Crystal; Case; Method; Remark; ⁵⁵Mn A-tensor principal component (smallest in magnitude) [MHz]; Principal value of A(⁵⁵Mn) with the second-largest magnitude [MHz]; ⁵⁵Mn hyperfine matrix eigenvalue with the largest absolute value [MHz]; Core-polarization (CP) term of the ⁵⁵Mn isotropic HFCC [MHz]
rutile (O2Ti); Mn substituting for Ti (MnTi), charge 0, spin 3/2, about D2h symmetry, nucleus: Mn with 6 O at 1.90 to 1.93 Å, part of the defect and with the most spin; HSE06; "transition-metal guests' couplings missed their lab check; the orbital term is left out, and may be large"; -122; -131; -132; -254